First-principles data

Crystal	System	Method	Remark	sum of the lowest formation energy and the long-range migration barrier, charge +1 [eV]
interstitial H in loosely packed, low-density amorphous InGaZnO4 (5.53 g/cm³)	EF at CBM, ½H2 as reference state, 168-atom structure no. 2	HSE06 (relaxed in HSE06)	a learned potential made the glass; the activation energy is too high, to judge by measurements	0.44